DFT results

[r²SCAN] Ca2SrGeS4 (space group P3m1): volume = 24.3 Å^3/atom
[HSE06] ilmenite-type BiNaO3: calculated minimum vertical gap between the valence and conduction bands = 2.76 eV, calculated energy gap including spin-orbit interaction = 2.70 eV [experimental value: band gap = 2.6 eV]
[r²SCAN] W4TaGeB2 (space group I4/mcm): bulk modulus = 293 GPa
[HSE06] AlNdO3 perovskite (space group R-3c) (remark: 4f levels left out): calculated energy band gap = 5.81 eV
[r²SCAN] B20 RuSi(100) surface: surface energy per unit area = 2.27 J m⁻²
[HSE06] HfVP3O12 (space group R-3): calculated minimum vertical gap between the valence and conduction bands = 2.91 eV
[r2SCAN+rVV10] NaSiSe2 (space group P-1), (100) surface: ionization potential = 4.51 eV
[r²SCAN] CrFeSr2O8 (space group P-1): D_calc = 4.00 g/cm³, energy above the lowest-energy combination of other phases = 21 meV per atom, cohesive energy of the solid = 5.08 eV atom⁻¹